TASK gives NiBa$_4$SbO$_8$ in P2/m a largest spin moment on one atom of 1.012 μB.
HLE16 predicts that the (311) facet of fluorite NpO$_2$ (thickness t = 8.0 Å) has a largest spin moment on one atom of 3.779 μB.
r2SCAN meta-GGA predicts that the (100) surface of LaCoNiP2 in I-4m2 (5.7 Å film) (remark: doubtful) has a largest spin moment on one atom of 0.370 μB.
vdW-DF2 predicts that GaCr$_3$Zn$_2$Se$_8$ in R$\bar{3}$m (remark: not the ground state) has a largest spin moment on one atom of 2.868 μB.
r2SCAN+rVV10 predicts that the (110) surface of Rb2RhCo2S4 in Fmmm (4.9 Å film) has a largest spin moment on one atom of 1.924 μB.
DD-r2SCANH gives KMnCl3 in P4/mbm (remark: not the ground state) a largest spin moment on one atom of 4.636 μB. When KMnCl3 (β, Pnma) is measured, the ordered moment is 3.78 μB (for Mn, spiral magnetic structure).
HSE06 hybrid DFT predicts that CoRaTeO$_6$ in P312 has a largest spin moment on one atom of 1.057 μB.
HSE06 hybrid DFT predicts that TlCrOsO6 in P312 has a largest spin moment on one atom of 2.296 μB.
BLYP gives RbMnI3 in P-1 a largest spin moment on one atom of 4.346 μB.
r2SCAN meta-GGA predicts that the (010) facet of NbCrCa$_2$O$_6$ in P2$_1$/c (thickness t = 5.5 Å) (remark: not the ground state) has a largest spin moment on one atom of 2.329 μB.
DFT-LDA gives MoCuO$_4$-III in P$\bar{1}$ (remark: not the ground state) a largest spin moment on one atom of 0.000 μB.
AM05 predicts that a neutral indium antisite on the arsenic site (site 2 of 4) in AlIn$_2$PAs$_2$ in P3m1 (48 atoms/cell) has a largest spin moment on one atom of 0.012 μB.
DFT-LDA gives the (001) surface of Rb2CuCl2Br2 in Cmce (3.6 Å film) a largest spin moment on one atom of 0.424 μB.
r2SCAN meta-GGA gives Pt$_3$MnO$_6$ in Cmmm (remark: not the ground state) a largest spin moment on one atom of 4.398 μB.
r2SCAN meta-GGA gives Ru substituting for Ta (site 2 of 2) in Ta3N5 in Cmcm (1 in 18) (remark: doubtful) a largest spin moment on one atom of 1.571 μB.
rVV10 predicts that BeY3CrS7 in P63 (remark: not the ground state) has a largest spin moment on one atom of 2.811 μB.
HSE06 hybrid DFT gives MnTl$_2$Br$_2$Cl$_4$ in I4/mmm a largest spin moment on one atom of 3.279 μB.
HISS gives the (10$\bar{1}$0) facet of MnCsBr$_3$ in P6$_3$/mmc (thickness t = 13.1 Å) (remark: not the ground state) a largest spin moment on one atom of 4.685 μB.
HSE06 hybrid DFT gives the (100) facet of FeLaBaO$_4$ in I4mm (thickness t = 7.5 Å) a largest spin moment on one atom of 4.115 μB.
PBEsol+SOC gives palladium replacing tantalum in orthorhombic TaLaO$_4$ (25% Pd substitution) (remark: doubtful: the cells may be in different spin or electronic states, so their differences needn't come from the stated change) a largest spin moment on one atom of 0.456 μB.
r2SCAN meta-GGA gives VInF3 in C2/m a largest spin moment on one atom of 1.981 μB.
r2SCAN meta-GGA predicts that selenium replacing chlorine (site 1 of 2) in AuCs$_4$HCl$_2$ in P2/m (site fraction 1/8) (remark: doubtful) has a largest spin moment on one atom of 0.786 μB.
TASK gives PrZnSbO in P4/nmm a largest spin moment on one atom of 1.895 μB.
DFT (PBEsol) predicts that the (0001) facet of Co$_3$Ti in P6$_3$/mmc (thickness t = 14.4 Å) has a largest spin moment on one atom of 1.291 μB.